Calculated properties

Rh2HgSn (#225) | DFT-PBEsol | heat of formation -0.2 eV atom⁻¹
Pb4SCl6 (#44) | r2SCAN+rVV10 | heat of formation -1.3 eV atom⁻¹
MgGa3Ge (#129) | DFT-r2SCAN | heat of formation 0.1 eV atom⁻¹
anti-Ruddlesden-Popper Sr4Sb2O (#139) | DFT-r2SCAN | heat of formation -1.8 eV atom⁻¹
TiP2OS6 (#43) | DFT-r2SCAN | heat of formation -0.9 eV atom⁻¹
PbO (plumbous oxide) (#160) | DFT-HSE06 | heat of formation -0.8 eV atom⁻¹ [measured: PbO (β (yellow)): formation enthalpy = -51.94 kcal/mol (298 K)]
Au3ScCl6 (#148) | r2SCAN+rVV10 | heat of formation -1.2 eV atom⁻¹
In2Te2S (Imm2) | DFT-HSE06 | heat of formation -0.5 eV atom⁻¹